| Compound | Space group | Case | Method | Result | experiment |
|---|---|---|---|---|---|
| 1T-PdSe2 | - | [0001]–[1-100] shear strain: +2.25% | DFT-PBEsol | density of states within about 0.2 eV of the Fermi level 0.398 states/eV per atom; mean Fermi velocity 5.827 10⁵ m/s; energy relative to the unstrained cell 0.512 meV/atom; shear stress 0.484 GPa | - |
| Ga3 Si2 Sr3 Zn1 | P-62m, no. 189 | - | DFT-PBEsol | density of states within about 0.2 eV of the Fermi level 0.366 states/eV per atom; shear modulus (Hill average) 29.66 GPa; Young's modulus (Hill average) 73.99 GPa; elastic constant C11 75.86 GPa; elastic constant C12 32.04 GPa; elastic constant C13 32.64 GPa | - |
| TiCr2 | Fd-3m | +3% biaxial strain in the (001) plane | DFT-PBEsol | density of states within about 0.2 eV of the Fermi level 0.576 states/eV per atom; energy relative to the unstrained cell 20.11 meV/atom; mean in-plane stress, positive in tension 7.842 GPa | - |
| L12 Ni3Fe | Pm-3m | -3% uniaxial strain along [110] | DFT-r2SCAN | density of states within about 0.2 eV of the Fermi level 0.585 states/eV per atom; mean Fermi velocity 3.867 10⁵ m/s; spin polarisation near the Fermi level -55.29 %; largest spin moment on one atom 3.192 μB; energy relative to the unstrained cell 10.22 meV/atom; uniaxial stress, positive in tension -10.39 GPa | unstrained Ni3Fe (Cu3Au type, Pm-3m): ordered moment = 2.97 μB (for Fe, ordered, neutron diffraction) |